[HSE06] Sn2In2Te5 (P3m1), P3m1 order with 21% unlike pairs (remark: doubtful: it includes the strain energy of another functional's geometry): ΔE_f = -0.30 eV atom⁻¹
[r2SCAN] Nb₄RhCu (Cmmm): computed electronic band gap = 0.00 eV